indium phosphide (InP) (space group F-43m), in shear on (111) along [-1-12], other stresses relaxed by r2SCAN meta-GGA -> stiffness of the softest long-wavelength acoustic wave (at 21% shear strain) 5.3 GPa, stiffness of the softest long-wavelength acoustic wave (at 28% shear strain) 0.6 GPa
Ni-Al compound NiAl (space group Pm-3m), in biaxial tension in (111), equal strains in the plane, free along its normal by r2SCAN meta-GGA -> stiffness of the softest long-wavelength acoustic wave (at 6% biaxial strain) 20.3 GPa, stiffness of the softest long-wavelength acoustic wave (at 8% biaxial strain) 16.0 GPa
magnesium oxide (MgO) (space group Fm-3m), in shear on (111) along [11-2], other stresses relaxed by r2SCAN meta-GGA (remark: past the first instability in r2SCAN) -> stiffness of the softest long-wavelength acoustic wave (at 21% shear strain) 24.4 GPa, stiffness of the softest long-wavelength acoustic wave (at 35% shear strain) -15.2 GPa
Au (space group Fm-3m), in tension along [111], other stresses relaxed by r2SCAN meta-GGA -> stiffness of the softest long-wavelength acoustic wave (at 5% tensile strain) -1.1 GPa
Ru-Al compound RuAl (space group Pm-3m), in tension along [211], other stresses relaxed by r2SCAN meta-GGA (remark: run without spin, though a magnetic state lies lower at the highest stress) -> stiffness of the softest long-wavelength acoustic wave (at 10% tensile strain) 63.9 GPa, stiffness of the softest long-wavelength acoustic wave (at 12.5% tensile strain) 46.9 GPa
tungsten silicide (WSi2) (space group I4/mmm), C11b structure, in compression along [001], other stresses relaxed by r2SCAN meta-GGA (remark: past the first instability in r2SCAN) -> stiffness of the softest long-wavelength acoustic wave (at 18% compressive strain) 16.2 GPa, stiffness of the softest long-wavelength acoustic wave (at 20% compressive strain) -59.6 GPa, stiffness of the softest long-wavelength acoustic wave (at 30% compressive strain) -331.9 GPa
Nb (space group Im-3m), in shear on (123) along [-1-11], other stresses relaxed by r2SCAN meta-GGA (remark: the structure may change to another form before the highest stress) -> stiffness of the softest long-wavelength acoustic wave (at 21% shear strain) 0.4 GPa
Fe (space group Im-3m), in shear on (112) along [-1-11], other stresses relaxed by DFT (PBEsol) -> stiffness of the softest long-wavelength acoustic wave (at 17.5% shear strain) 9.1 GPa